Simulation summary

Q: What does DFT (PBEsol) give for the (11-20) surface of SrAs (strontium arsenide) (P-6m2) (7.2 Å film) (remark: doubtful)?
A: The near-Fermi-level density of states (DOS, window half-width ≈ 0.2 eV) is 0.517 states/eV per atom.

Q: What does r2SCAN meta-GGA give for the (110) surface of Hf-Rh-In compound Hf4RhIn (P4/mmm) (6.8 Å film)?
A: The average distance from each atom to its closest neighbor is 2.852 Å, the slab thickness between the outermost nuclei is 5.143 Å and the minimum distance between any two atoms is 2.697 Å.